DFT results

- amorphous SiO2 surface model (OH coverage = 4.1 nm⁻²), band of the antisymmetric deformation of CH3 bonded to C (mixed with the scissor of CH2 bonded to C and N; 5 modes per cell) at the reacting site after the step O-H* + SiMe3(NEt2) → O-SiMe2(NEt2)* + CH4, supercell cross-section 1.5 nm²: r2SCAN+rVV10 (remark: such values missed their lab check in r2SCAN+rVV10; one small patch, and a learned potential made the glass; the product may have lower forms) minimum harmonic wavenumber among the band's modes 1467 cm-1, ω_harm (highest mode of the band) 1499 cm-1
- clean β-Si3N4(0001) surface, band of the umbrella of CH3 bonded to Si (2 modes per cell) at the reacting site after the step SiMe3(NMe2) → SiMe3* + NMe2*, supercell cross-section 1.5 nm²: r2SCAN+rVV10 (remark: such values missed their lab check in r2SCAN+rVV10; the product may have lower forms) minimum harmonic wavenumber among the band's modes 1271 cm-1, ω_harm (highest mode of the band) 1286 cm-1, harmonic frequency ω seen with the IR field perpendicular to the surface plane 1286 cm-1, harmonic vibrational wavenumber for polarisation in the surface plane 1273 cm-1